DFT results

Calculations on interstitial O in Sb16Se21S3 [P-1] with r²SCAN+rVV10, against HSE06's band edges yield a defect's donor level, below the conduction-band bottom of 1.25 eV, a defect's acceptor level, above the valence-band top of 0.46 eV and a defect's deepest level, from the nearer band edge of 0.46 eV.